Task: estimate the r²SCAN+rVV10 result for the 180° domain wall on (110) in polar orthorhombic (Pca21) HfO2 (with the tetragonal pattern reversed and the polar layers shifted by half a cell).
Answer: mean bond length of Hf (inside a domain) 2.143 Å, mean bond length of Hf (at the wall) 2.146 Å and mean bond length of Hf (at the moving wall's transition state) 2.151 Å

Task: estimate the r²SCAN+rVV10 result for Hf-alloyed anatase TiO2 with 4 Hf on the Ti sublattice per 8 formula units (one quasi-random cell, stress-free, space group P21) (remark: not checked against measurements).
Answer: mean bond length of Hf 2.058 Å, shortest bond of Hf 2.010 Å, effective coordination number of Hf 5.9, largest displacement of Hf from its ideal site 0.12 Å, mean bond length of Ti 1.961 Å and shortest bond of Ti 1.901 Å

Q: What does r²SCAN+rVV10 give for a 180° domain wall of (110) orientation in Hf0.5Zr0.5O2 in its polar orthorhombic Pca2_1 structure (with the tetragonal pattern kept and the polar layers in register, cations ordered in planes that alternate along b)?
A: The mean bond length of Hf (inside a domain) is 2.144 Å, the mean bond length of Zr (inside a domain) is 2.160 Å, the mean bond length of Hf (at the wall) is 2.171 Å, the mean bond length of Zr (at the wall) is 2.186 Å, the mean bond length of Hf (at the moving wall's transition state) is 2.190 Å and the mean bond length of Zr (at the moving wall's transition state) is 2.202 Å.